Formula	System	Theory	Remark	¹¹B Fermi contact term A_iso [MHz]	¹¹B anisotropic hyperfine constant b (A∥ = a + 2b) [MHz]	e²qQ/h for ¹¹B [MHz]	Spin density integrated over the atom's Voronoi cell [electrons]
zinc blende BN	point defect V_B, charge -2, spin 1/2, about C3v symmetry, nucleus: B with 4 N at 1.56 to 1.57 Å, 2.86 Å from the atom with the most spin, mean of 3 alike	PBEsol on HSE06 geometries	not a gapped ground state in this method	-1.34	0.55	0.10	-0.001